Computed values

compound  space group  method  elastic constant C11 [GPa]  elastic constant C12 [GPa]  elastic constant C13 [GPa]  elastic constant C22 [GPa]  elastic constant C23 [GPa]  elastic constant C33 [GPa]
TbBS3  Pna21  DFT (r2SCAN)  96.9  50.0  49.3  74.5  45.5  103